{"formula": "scheelite ErAsO4", "case": "same cell size and shape as GdAsO4", "xc": "GGA-PBEsol", "maximum local spin moment [Bohr magnetons]": 2.879}
{"formula": "ordered RhIn0.25Al0.75", "sg": "P4/mmm, tetragonal", "case": "(001) biaxial strain, ε = -3%", "xc": "PET-OMAD-S (machine-learned potential)", "average volume per atom [Å³ per atom]": 13.8}
{"formula": "La2Rh4CoBi3", "sg": "P-4m2", "xc": "GGA-PBEsol", "frequency of the lowest Γ-point optical mode (negative values denote imaginary frequencies) [1/cm]": 38.26}
{"formula": "RuPd8", "sg": "I4/mmm, tetragonal", "xc": "PET-OMat-S (machine-learned potential)", "G_VRH [GPa]": 53.95, "polycrystalline Young's modulus (Hill) [GPa]": 144.6, "stiffness matrix element C11 [GPa]": 246.6, "stiffness matrix element C12 [GPa]": 84.18, "stiffness matrix element C13 [GPa]": 126.8, "stiffness matrix element C33 [GPa]": 186.9}
{"formula": "ordered W0.25Mo0.75Se2", "sg": "P-6m2, hexagonal", "case": "(0001) biaxial strain, ε = -1%", "xc": "GFN1-xTB (tight binding)", "remark": "doubtful: it relaxed to a cell whose proportions differ from the given one's by over 8%", "electron effective mass m* [m₀]": 1.01}
{"formula": "KPbBr3 (potassium lead tribromide)", "sg": "R-3c, rhombohedral", "xc": "GGA-PBEsol", "formation energy from the elements [eV atom⁻¹]": -1.35}
{"formula": "Sc2Zr2O7", "sg": "Fd-3m, cubic", "xc": "GGA-PBEsol", "average volume per atom [Å³ per atom]": 11.9}
{"formula": "Ir4BSi", "sg": "C2/m, monoclinic", "xc": "GGA-PBEsol", "calculated band gap Eg [eV]": 0.00}
{"formula": "Fe3Au5", "sg": "P2/m", "xc": "LDA", "remark": "not the ground state", "net magnetic moment μ [Bohr magnetons per atom]": 0.00}
{"formula": "UFe4Si4", "sg": "I4/m, tetragonal", "xc": "SevenNet-0 (machine-learned potential)", "remark": "not the ground state", "stiffness matrix element C11 [GPa]": 158.4, "stiffness matrix element C12 [GPa]": 161.1, "stiffness matrix element C13 [GPa]": 61.94, "stiffness matrix element C33 [GPa]": 275.1, "stiffness matrix element C44 [GPa]": 37.78}
{"formula": "Ga2AlPSe3", "sg": "Cm", "xc": "HSE", "calculated direct gap Eg,dir [eV]": 1.564}
{"formula": "Sn3Zn2Te5", "sg": "R-3m, rhombohedral", "case": "P = 4 GPa", "xc": "GGA-PBEsol", "calculated band gap Eg [eV]": 0.00}
{"formula": "Sr2Au2CoO2Se2", "sg": "I4/mmm", "xc": "GGA-PBEsol", "N(E) within ~0.2 eV of EF [states/eV per atom]": 0.450, "spin polarization around the Fermi energy [%]": -82.60, "maximum local spin moment [Bohr magnetons]": 2.039}
{"formula": "HfV2WO10", "sg": "P4, tetragonal", "case": "P = 10 GPa", "xc": "MS-PBEl", "median optical transition energy [eV]": 5.869}
{"formula": "IrCo6Ti5", "sg": "Cmmm", "xc": "GGA-PBEsol", "calculated band gap Eg [eV]": 0.00}
{"formula": "Ba2HgSe2F2", "sg": "P-4m2, tetragonal", "xc": "GGA-PBEsol", "harmonic average of the effective mass of holes over crystal directions [m₀]": 0.622, "G_VRH [GPa]": 24.00, "polycrystalline Young's modulus (Hill) [GPa]": 62.01, "stiffness matrix element C11 [GPa]": 92.79, "stiffness matrix element C12 [GPa]": 26.87}
{"formula": "BiSbTe", "sg": "Pnma, orthorhombic", "case": "same cell size and shape as BiAsTe", "xc": "PET-MAD-S 1.6 (machine-learned potential)", "K0 [GPa]": 37}
{"formula": "Ta3WAl12", "sg": "Immm", "case": "+3% biaxial strain in the (001) plane", "xc": "GGA-PBEsol", "average volume per atom [Å³ per atom]": 16.2}
{"formula": "NaAu2As", "sg": "Cmcm, orthorhombic", "xc": "PBEsol+D3(BJ)", "calculated band gap Eg [eV]": 0.00}
{"formula": "Ba2Pt3CuSn4", "sg": "P-4m2, tetragonal", "case": "ε_[001] = +4.5%, uniaxial", "xc": "optB86b-vdW", "N(E) within ~0.2 eV of EF [states/eV per atom]": 0.535}
{"formula": "ordered Cs0.75Na0.25Te", "sg": "Immm, orthorhombic", "case": "ε_[001] = +1.6%, uniaxial", "xc": "HSE", "calculated direct gap Eg,dir [eV]": 1.581, "strain energy per atom [meV/atom]": 0.811, "uniaxial stress (tension positive) [GPa]": 0.336}
{"formula": "MgCu2TiTe4", "sg": "Pmm2, orthorhombic", "xc": "CHGNet 0.3.0 (machine-learned potential)", "average volume per atom [Å³ per atom]": 29.3}
{"formula": "AmO2 (americium(IV) oxide)", "sg": "Fm-3m, cubic", "xc": "LDA", "remark": "doubtful: a missing or small moment may come from starting with too little spin, or none", "net magnetic moment μ [Bohr magnetons per atom]": 0.00}
{"formula": "CN", "sg": "F-43m", "xc": "MS-PBEl", "N(E) within ~0.2 eV of EF [states/eV per atom]": 0.568, "mean Fermi velocity ⟨vF⟩ [10⁵ m/s]": 6.282, "E − E(Pnnm) [meV/atom]": 2138}
{"formula": "YPdGa", "sg": "P-62m, hexagonal", "case": "(0001)-plane biaxial strain: -2.4%, cell clamped out of plane", "xc": "r²SCAN-L", "half-trace of the in-plane stress tensor (compression negative) [GPa]": -6.067}
{"formula": "Ba3CaPb2O8", "sg": "P-3m1", "xc": "HSE", "formation energy from the elements [eV atom⁻¹]": -1.96}
{"formula": "HfVSeTe3", "sg": "Pm, monoclinic", "xc": "PBEsol+DMFT", "long-time d-shell moment in the paramagnet (maximum over sites) [Bohr magnetons]": 1.526, "max. instantaneous d moment [Bohr magnetons]": 2.293, "quasiparticle mass enhancement factor m*/mb": 2.740}
{"formula": "MoZrTiSe6", "sg": "Cm", "xc": "rev-vdW-DF2", "formation energy from the elements [eV atom⁻¹]": -0.95}
{"formula": "TaHf7N4", "sg": "P3m1, trigonal", "xc": "r²SCAN+SOC", "average volume per atom [Å³ per atom]": 15.1}
{"formula": "Mg3LuAl2N3O3", "sg": "C2/m, monoclinic", "xc": "r²SCAN+D3(BJ)", "formation energy from the elements [eV atom⁻¹]": -2.22}
{"formula": "Ag2InSbSe4", "sg": "Aem2, orthorhombic", "xc": "r²SCAN", "total-energy difference E − E(ordered I-4) [meV/atom]": -22.98}
{"formula": "Co3PdGe4", "sg": "C2/m, monoclinic", "xc": "SevenNet-0 (machine-learned potential)", "formation energy from the elements [eV atom⁻¹]": -0.29}